Simulation summary

r²SCAN+rVV10 predicts that UBr₂F in R3m has a magnetic moment at the U site of 2.51 μ_B.

r²SCAN predicts that Ti₄Co₃Zn intermetallic in Pmmm has a ⟨ε_2^inter⟩ (800–2500 nm) of 29.

r²SCAN predicts that Ca₂CuAl intermetallic in Amm2 has a V/N of 26.4 A^3/atom.

r²SCAN+rVV10 predicts that Zr₃BiTe (zirconium bismuth telluride) in P2₁/m has a lightness (L*) of 73, a color coordinate a* of 2, a b* (CIELAB color) of 3 and a C* of 4.

r²SCAN gives MnNi₅ intermetallic in P4/mmm a DOS(E_F) of 0.98 per eV per atom.

HSE06 predicts that Lu2Te3 in Fddd has a computed smallest valence-to-conduction band separation at the same k-point of 1.10 eV, a computed SOC-corrected band gap of 0.74 eV and a computed direct band gap with SOC of 0.74 eV.

HSE06 gives AgBiW₂O₈ (silver bismuth tungsten oxide) in I4̄ a computed energy gap of 3.88 eV.

r²SCAN shifted to the HSE06 gap predicts that Rb₂NaReO₄ (rubidium sodium rhenium oxide) in I4̄ has an absorption threshold for vertical transitions at α = 1 μm⁻¹ of 3.14 eV, a computed absorption threshold measured from the band-gap energy of 0.21 eV, an absorption threshold for vertical transitions at α = 10 μm⁻¹ of 3.26 eV, a direct optical absorption coefficient α at λ = 589 nm of 0.00 per μm and an ideal solar conversion efficiency of a 0.5 micron thick PV cell without phonon-assisted absorption of 2.5 %.

r²SCAN gives Pd₁₂PtBi₃ intermetallic in P4/mmm a DOS(E_F) of 0.36 per eV per atom.

r²SCAN+rVV10 predicts that Gd₂NBr₂ in P3̄m1 has a volume magnetization μ_0M of 1.48 T and a spin polarization at the Fermi level of -23 %.

r²SCAN gives La₂Pd₄AuGe₃ (lanthanum palladium gold germanide) in P4̄m2 a number of 5d electrons per gold atom in filled states of 9.6, a gold 5d band centre (filled states only, Fermi level at zero) of -4.70 eV, a number of 4s electrons per germanium atom in filled states of 1.4, a germanium 4s band centre (filled states only, Fermi level at zero) of -8.84 eV, a number of 4p electrons per germanium atom in filled states of 2.9 and a germanium 4p band centre (filled states only, Fermi level at zero) of -3.05 eV.

r²SCAN gives YNiCuSn₂ intermetallic in I4̄m2 a reflectivity for light of wavelength 450 nm of 46 %, a reflectivity for light of wavelength 550 nm of 46 %, a reflectivity for light of wavelength 633 nm of 43 % and a reflectivity for light of wavelength 650 nm of 44 %.

r²SCAN+rVV10 predicts that Cs2CaYbBi2 in P-4m2 has a number of 5p electrons per cesium atom in filled states of 5.9, a mean energy of the filled cesium 5p states measured from the valence band edge of -10.69 eV, a number of 5d electrons per ytterbium atom in filled states of 1.5, a number of 4f electrons per ytterbium atom in filled states of 13.9, a mean energy of the filled ytterbium 4f states measured from the valence band edge of -0.03 eV and a number of 6s electrons per bismuth atom in filled states of 1.7.

r²SCAN predicts that Rb₂AcTa₂O₇ (rubidium actinium tantalum oxide) in I4/mmm has a V/N of 15.4 A^3/atom.

r²SCAN gives Ca₃Pd₇Ag₂ intermetallic in R3̄m an elastic stiffness constant C11 of 164 GPa, an elastic stiffness constant C12 of 81.0 GPa, an elastic stiffness constant C13 of 69.4 GPa, an elastic stiffness constant C33 of 188 GPa, an elastic stiffness constant C44 of 30.4 GPa and an elastic stiffness constant C14 of 9.0 GPa.

r²SCAN shifted to the HSE06 gap gives NH4CsBr2 in I41/amd a long-wavelength index of refraction of 1.60, an ε_∞ of 2.57, a 589 nm refractive index of 1.63, a birefringence Δn at long wavelengths of 0.015, a birefringence at 589 nm of 0.016 and a ν_d of 35.

r²SCAN+rVV10 predicts that Na₂Ag₂TiS₄ (sodium silver titanium sulfide) in I4̄2m has an energy above the hull (EAH) of 27 meV per atom, an E_coh of 3.89 eV/atom and a D_calc of 3.34 g/cc.

r²SCAN predicts that PbBiO₂Cl in Cmcm has an elastic stiffness constant C11 of 127 GPa, an elastic stiffness constant C12 of 26.1 GPa, an elastic stiffness constant C13 of 29.6 GPa, an elastic stiffness constant C22 of 61.9 GPa, an elastic stiffness constant C23 of 27.4 GPa and an elastic stiffness constant C33 of 147 GPa.

r²SCAN predicts that La₅RhZn₄ intermetallic in P4/mmm has a V/N of 25.7 A^3/atom.

r²SCAN+rVV10 predicts that SrAgNpTe₃ (strontium silver neptunium telluride) in P2₁/m has an average Bader volume per Ag atom of 21.4 Å3, an average Bader volume per Sr atom of 20.8 Å3, an average Bader volume per Np atom of 23.3 Å3 and an average Bader volume per Te atom of 43.3 Å3.

r²SCAN+U+rVV10 predicts that Fr₂NiI₅ (francium nickel iodide) in I4mm has a Ni spin moment magnitude (with SOC) of 1.31 μ_B and a net μ_spin (SOC) of 1.08 μB per formula unit.

r²SCAN gives the 151Eu Mössbauer spectrum of Eu₃RuO₇ (europium ruthenium oxide) in Cmcm a mean IS (vs. EuF₃) of 1.0 mm/s.

r²SCAN predicts that parawollastonite (CaSiO₃) has an electron effective mass of 0.51 mₑ.

r²SCAN+rVV10 gives KErSe2 in R-3m a density of states effective mass for electrons of 1.3 mₑ, an electron effective density of states (Nc) at room temperature of 3.9e+19 per cm³, a ΔE to next CB of 2.39 eV, an effective mass of a hole (m*_h) of 0.68 mₑ, a hole DOS mass m_dh of 1.3 mₑ and an effective density of states for holes at room temperature of 3.9e+19 per cm³.